Computed values

- orthorhombic InHg2RbTe4 (010) surface (I222, #23), slab thickness = 13.2 Å: HISS+SOC calculated smallest direct gap 2.567 eV